DFT results

Q: What does r2SCAN+rVV10 give for K2LiInP2 (Ibam)?
A: The potassium electric field gradient (Vzz) is -0.65 ×10²¹ V/m², the (Vxx − Vyy)/Vzz at the K site is 0.87, the K NQCC (absolute value) is 0.942 MHz, the highest K NQR frequency is 0.528 MHz, the lithium electric field gradient (Vzz) is -0.08 ×10²¹ V/m² and the (Vxx − Vyy)/Vzz at the Li site is 0.83.

Q: What does r²SCAN give for Y₂Au₃In (Fmmm, No. 69)?
A: The indium electric field gradient (Vzz) is 24.8 ×10²¹ V/m², the (Vxx − Vyy)/Vzz at the In site is 0.06, the In NQCC (absolute value) is 463 MHz and the highest In NQR frequency is 77.1 MHz.